First-principles data

When the reaction Ga (adatom) + Ge (top layer) → Ga (top layer) + Ge (adatom) (incorporation of an adatom) on clean Si(001)-(2×1) with a top layer of Ge (2.36 nm² cell) is calculated with r²SCAN+rVV10 (remark: not checked against measurements), the E_incorp (negative if energetically favourable) is 0.01 eV.
When a silicon–hydrogen defect pair (Si_{La}–H_{i}) in hexagonal lanthanum oxide (in its lowest form at each charge) is calculated with r²SCAN (remark: not checked against measurements), the trap level E_t − E_v (2+/0) is 2.77 eV, the ∂(ε(+2/0) − E_VBM)/∂P is -10 meV/GPa and the d(E_C − E_T)/dp, +2/0 level is 12 meV/GPa.
We ran transition-state theory on rev-vdW-DF2//r²SCAN+rVV10 (no better than guessing on published processes) on the initial uptake of MoO2Cl2 after the inhibitor acetylacetone (enol) (100 Pa; a layer with a one-molecule gap in each cell wherever it stays) on bare Mo(110) versus amorphous HfO2 with 6.7 OH per nm² (precursor at 10 Pa) (remark: this method missed its lab check on sticking probabilities; first steps on ideal surfaces, not a film's selectivity; one patch of a glass that a learned potential made; this approach missed its lab check on selectivity; uptake on HfO2 is rough; uptake on Mo(110) may be too high) and found that its log10 of the uptake rate ratio of Mo(110) to HfO2 at 250 °C is 0.9.
When a (10-10) slab of palladium silicide (Pd2Si) (space group P-62m) (outer planes as cut: Pd/Pd/Si/Pd at depths of 0.0/1.2/1.5/1.9 Å) is calculated with optB88-vdW//rev-vdW-DF2 (remark: not checked against measurements), the vacuum work function is 4.84 eV. In the lab, Pd2Si (P-62m) shows a work function of 5.1 eV (approximate mid-value of reported values).
We ran ωB97M-V/C-PCM//B3LYP-D4 on the aqueous cleavage of the Si-O bond of SiF3-OAs(OH)2 (a cluster model of arsenic-doped oxide) by acid hydrolysis with H3O⁺ (3 further explicit waters, etchant at 1 mol/L, associative path) (remark: this method missed its lab check; probably too high, as the hydronium must stay beside the bond) and found that its ΔG‡(25 °C, largest rise from reactants or any earlier minimum) is 73.3 kJ/mol and its log10 of the per-bond transition state theory rate in s⁻¹ at 25 °C in 1 M etchant is 0.0.
We ran rev-vdW-DF2//r²SCAN+rVV10 on the reaction SiCl3CH3(g) → SiCl2CH3* + Cl* (dissociative adsorption; SiCl2CH3 goes to the C atom and Cl to the Si atom) at an atom of a step's edge and the lower terrace's nearest (bare Si and bare C) on H-covered 4H-SiC(000-1) with bilayer steps, apart from the reacting sites (2.62 nm² cell) (remark: not checked against measurements) and found that its binding energy before reaction (negative if bound) is -0.66 eV and its product energy referenced to the separated reactants is -1.06 eV.
We ran r²SCAN+rVV10 on CF adsorbed on a bare TiSi2 (C54) (001) slab (coverage 0.64 per nm², intact) (remark: the thin slab distorts; the surface is metastable, as it has a lower form; at best metastable, as a reacted form is lower in r2SCAN+rVV10) and found that its Bader net charge on the adsorbed molecule or its fragments is -2.03 e, its ΔWF on adsorption is 0.19 eV and its adsorbate magnetic moment, Hirshfeld spin analysis, magnitude is 0.00 μB.
When dimethylbis(methylcyclopentadienyl)hafnium adsorbed on a full inhibitor layer of (dimethylamino)trimethylsilane (bound by SiMe3(NMe2) + H* → SiC3H9* + C2H7N; 2.5 per nm²), less one molecule per cell, on a-HfO2 with an OH site density of 6.7 sites/nm² (1.19 nm² cell, gas at 10 Pa) is calculated with transition-state theory on rev-vdW-DF2//r²SCAN+rVV10 (remark: not checked against measurements; one patch of a glass that a learned potential made; with estimated vibrations), the log10(θ) at adsorption-desorption equilibrium for the intact molecule, 250 °C, reactions ignored is -6.8.
We ran DD-PBE0 on fluorine incorporated in place of oxygen in an amorphous oxide of In, Ga and Zn in the atomic ratio 3:1:2 (Fermi level at the conduction band minimum, against ½F2 and ½O2) (remark: a learned potential made the glass; not checked against measurements; some sites trap no further electrons) and found that its standard deviation of the formation energy over sites, charge state +1 is 0.37 eV.
We ran rev-vdW-DF2 with spin-orbit coupling on 3-layer WS2 with AbA CaC AbA stacking (sites lettered from the bottom, anions in capitals, doped by two symmetric gates, carriers at 300 K, atoms held fixed) (remark: not checked against measurements; rough if the carriers fill a light pocket) and found that its Fermi level measured upward from the valence band edge for a 2D hole concentration of 3×10¹³ cm⁻² is -91 meV, its Fermi level measured upward from the valence band edge for a 2D hole concentration of 1×10¹³ cm⁻² is -21 meV, its Fermi level measured upward from the valence band edge for a 2D hole concentration of 0.3×10¹³ cm⁻² is 22 meV, its E_F − E_C at n = 0.3×10¹³ cm⁻² is -50 meV, its E_F − E_C at n = 1×10¹³ cm⁻² is -14 meV and its E_F − E_C at n = 3×10¹³ cm⁻² is 30 meV.
When HF + Si(OH)3(OHfF3) → Si(OH)4 + HfF4 (in water) (undissociated molecules at 1 mol/L in pure water, no explicit solvent) is calculated with ωB97M-V/C-PCM//B3LYP-D4 (remark: checked against only a few measurements), the G(products) − G(reactants) at 25 °C is -28.5 kJ/mol.
We ran r²SCAN+rVV10 on SiF4 on the (101) surface of α-cristobalite SiO2 carrying 4.9 Si–CH3 groups per nm² (coverage 0.61 per nm², intact) and found that its nearest nonbonded approach of adsorbate Si to surface H is 3.03 Å and its maximum change in Si–F bond length upon adsorption is 0.002 Å.
When the reaction Ga(CH3)* + 2 F* → Ga vacancy + GaF2(CH3)(g) at a top Ga atom (originally bonded to 5 F) on fivefold site of GaF3(01-12) (2.01 nm² cell) is calculated with rev-vdW-DF2//r²SCAN+rVV10 (remark: not checked against measurements; a state may be metastable), the E_des(etch product) is 2.81 eV.
When an anatase TiO2 supercell of 16 formula units with 1 Ti replaced by Mg and 2 H added interstitially (lowest arrangement found, stress-free, space group P1, the ideal anatase cell's axes a ≤ b) is calculated with LDA (remark: not checked against measurements; includes local shifts around the defects), the mean Ti polar displacement along the a axis is 0.015 Å, the average polar displacement of Ti along b is 0.003 Å, the polar displacement parallel to c averaged over titanium sites is 0.002 Å and the ionic polarization P_ion (nominal charges) is 2.0 μC/cm².
We ran binary-encounter-Bethe (BEB) theory on Hartree-Fock orbitals with an ωB97M-V threshold on gaseous InMe2(PH3) (name: dimethyl(phosphine)indium) (remark: not checked against measurements) and found that its rate coefficient for ionization by electron impact (Maxwell–Boltzmann distribution, k_BT_e = 2 eV) is 1.5e-15 m³/s, its rate coefficient for ionization by electron impact (Maxwell–Boltzmann distribution, k_BT_e = 3 eV) is 6.9e-15 m³/s, its rate coefficient for ionization by electron impact (Maxwell–Boltzmann distribution, k_BT_e = 5 eV) is 3.1e-14 m³/s and its rate coefficient for ionization by electron impact (Maxwell–Boltzmann distribution, k_BT_e = 10 eV) is 1.3e-13 m³/s.
When CH3OH(a) → CH3O(a) + H(a) on the Mo(110) surface with a preadsorbed fluorine density of 10.7 atoms/nm² (1.12 nm² cell) is calculated with rev-vdW-DF2 (remark: this method missed its lab check on clean surfaces' barriers; the layer rearranges into a lower form than its reference; the layer has a lower arrangement that the search missed; the barrier may be too high, as the path starts above the reactants' lowest state; counts from the reactant's rearranged layer; the top may be too high, as its layer is in a higher form than the reactant's), the activation energy from the adsorbed reactant is 0.74 eV.
We ran rev-vdW-DF2//r²SCAN+rVV10 on dicarbonyl(cyclopentadienyl)cobalt adsorbed on Cu2O(100) model of the Cu native oxide, with 5.6 bridging OH sites per nm² (1.43 nm² cell) (remark: not checked against measurements) and found that its adsorption energy for molecular (undissociated) adsorption, negative if favourable is -0.66 eV.
We ran r²SCAN+rVV10 on a tetragonal P4mm PbTiO3(001) ferroelectric capacitor with Pt(001) electrodes under short-circuit boundary conditions (17 cation planes thick, ending in TiO2, fcc Pt strained to fit the film, abrupt single-domain model, with Nb in place of all the outermost cations at its top interface, polarized away from the top interface, planes counted from the interface that the polarization points away from) (remark: not checked against measurements) and found that its Fermi-level density of states of cation layer 7 is 5.2e-06 per eV per cation, its Fermi-level density of states of cation layer 8 is 5.7e-07 per eV per cation, its Fermi-level density of states of cation layer 9 is 1.4e-06 per eV per cation, its Fermi-level density of states of cation layer 10 is 3.1e-06 per eV per cation, its Fermi-level density of states of cation layer 11 is 2.7e-05 per eV per cation and its Fermi-level density of states of cation layer 12 is 3.9e-05 per eV per cation.
We ran r²SCAN-D4//ωB97X-D3(BJ) on the formation of the loosely bound complex BH2(OH2)⁻ and a free H atom by DEA to BH3(OH2) in the gas phase (remark: not checked against measurements) and found that its thermodynamic energy threshold E_thr at 0 K is 0.77 eV.
When tetragonal (P42/nmc) HfO2 with uncompensated vacancies on 1.56% of the O sites (clamped to the polar phase's (001) plane at -2% biaxial strain, in its own lowest orientation, Hf32O63 cell) is calculated with GGA-PBEsol (remark: the same calculation in r2SCAN+rVV10 missed its lab check; functionals disagree widely), the average clamped static dielectric constant is 80.3, the static ε_r normal to the film (constant strain, C_4 axis along the film normal) is 17.8, the smallest principal component of the clamped static dielectric tensor is 17.8, the ε_2^S (static, ε_1^S ≤ ε_2^S ≤ ε_3^S, principal values) is 88.5 and the largest principal static ε_r at constant strain is 134.6.
When dissociative electron capture by CH3CHF2 in the gas phase giving CHF2 + CH3⁻ (parent molecule: 1,1-difluoroethane) is calculated with B2GP-PLYP-D3(BJ)//ωB97X-D3(BJ) (remark: not checked against measurements), the thermodynamic energy threshold E_thr at 0 K is 4.05 eV.
We ran GGA-PBEsol on Hf0.5Zr0.5O2 in space group Pca2₁ (No. 29) ((001) film at -1% biaxial strain, one quasi-random Hf16Zr16O64 cell) (remark: not checked against measurements) and found that its average clamped static dielectric constant is 23.3, its out-of-plane static relative permittivity of the film, strain-clamped is 24.0, its ε_∞ (mean) is 5.33, its κ along the long axis a (static, fixed strain) is 20.5, its b-axis static k value at fixed strain is 25.3 and its static dielectric constant along the polar c axis at fixed strain is 24.0.
When the reaction Ru(Me-amd)(CO)* → Ru(CO)* + Me-amd* on Ru(0001) precovered with 9.8 O per nm² (1.02 nm² cell, Me-amd: N,N'-dimethylacetamidinate) is calculated with harmonic transition-state theory on r²SCAN+rVV10//rev-vdW-DF2 (remark: the same calculation in rev-vdW-DF2 missed its lab check on clean surfaces' barriers; DFT didn't follow the whole path), the 200 °C forward rate constant, log10(k/s⁻¹) is -0.3, the 300 °C forward rate constant, log10(k/s⁻¹) is 1.6, the 400 °C forward rate constant, log10(k/s⁻¹) is 2.9 and the log10 of the reverse rate constant in s⁻¹ at 300 °C, per site at unit coverages is 3.2.
When rearranged OH-terminated amorphous Al2O3 after adsorption of 7.2 HF/nm² (1.11 nm² cell) is calculated with r²SCAN+rVV10 (remark: a rebuilt layer, which a real surface needn't reach; one patch of a glass that a learned potential made), the mean net atomic charge (Bader) before modification, surface Al that gains 1 added F neighbours is 2.58 e, the mean net atomic charge (Bader) after modification, surface Al with 1 added F neighbours is 2.60 e, the pre-modification average Al–O back-bond distance (bonds that remain unbroken) at surface Al sites that bind 1 added F is 1.816 Å and the mean d(Al–O) of intact back bonds, post-modification, surface Al with 1 added F is 1.809 Å.
When CHCHCHC* dissociation to CCHCHC* + H* at the (111) surface of iridium is calculated with r²SCAN+rVV10//rev-vdW-DF2 (remark: the same calculation in rev-vdW-DF2 missed its lab check), the activation energy from the adsorbed reactant is 0.27 eV.
We ran B2GP-PLYP-D3(BJ)//ωB97X-D3(BJ) on MoBr(CO)3⁻ formation through loss of neutral CO in DEA to gaseous MoBr(CO)4 (remark: not checked against measurements) and found that its thermodynamic energy threshold E_thr at 0 K is -2.59 eV.
We ran r²SCAN+rVV10 on the reaction [S]* + Si2Cl6 → Cl* + [S]Si(SiCl3)Cl2* at a full inhibitor layer of butanethiol (bound by BuSH → C4H9* + S* + ½ H2; 2.7 per nm²) on W (110), bare (1.48 nm² cell) (remark: not checked against measurements; an unconfirmed saddle) and found that its E_TS relative to the separated reactants is 0.51 eV and its surface reaction barrier starting from the adsorbed state is 1.17 eV.
When gaseous Mo(PF3)4 (name: tetrakis(trifluorophosphine)molybdenum) is calculated with ωB97M-V//ωB97X-D3(BJ), the Mo 4d contribution to the orbital occupied by the extra electron at the optimized anion geometry is 31 %, the P 3p contribution to the orbital occupied by the extra electron at the optimized anion geometry is 31 %, the Mo 5s contribution to the orbital occupied by the extra electron at the optimized anion geometry is 11 %, the F 2p contribution to the orbital occupied by the extra electron at the optimized anion geometry is 7 %, the P 3s contribution to the orbital occupied by the extra electron at the optimized anion geometry is 7 % and the portion of the geometry-optimised anion's extra-electron orbital falling outside the shells occupied in the free atoms is 12 %.
When the gas-phase electron-impact dissociative ionization GeH3I + e⁻ → I⁺ + GeH3 + 2e⁻ is calculated with CCSD(T)//ωB97X-D3(BJ) (remark: not checked against measurements), the thermodynamic energy threshold E_thr at 0 K is 13.04 eV.
When the gas-phase fragmentation of BCl2(O2CH)⁺ to Cl⁺ and neutral BCl(O2CH) is calculated with ωB97M-V//ωB97X-D3(BJ) (remark: not checked against measurements), the dissociation energy D_0 is 6.84 eV.
When the gas-phase dissociative ionization e⁻ + HfCl3(acac) → HfCl2(acac) + Cl⁺ + 2 e⁻ (acac: acetylacetonato) is calculated with B2GP-PLYP-D3(BJ)//ωB97X-D3(BJ) (remark: not checked against measurements), the thermodynamic energy threshold E_thr at 0 K is 17.30 eV.
When dissociative electron attachment to gas-phase TaCl2I yielding Cl⁻ and TaClI is calculated with r²SCAN-D4//ωB97X-D3(BJ) (remark: not checked against measurements; a ground state's spin is unsure), the thermodynamic energy threshold E_thr at 0 K is 1.31 eV.